DFT results

| compound | symmetry | case | functional | remark | result |
|---|---|---|---|---|---|
| GaAl | P-3m1 | +3.6% biaxial strain in the (0001) plane | DFT (PBE) | - | D(E) averaged from about 0.2 eV below to about 0.2 eV above EF 0.382 states/eV per atom; average in-plane stress (σxx + σyy)/2 (tensile > 0) 1.685 GPa |
| trigonal Al2 Si1 | P-3m1 | at the lattice parameters of GaAl2 | vdW-DF2 | doubtful: the k-mesh, or the interpolation on it, may be too coarse | D(E) averaged from about 0.2 eV below to about 0.2 eV above EF 0.443 states/eV per atom |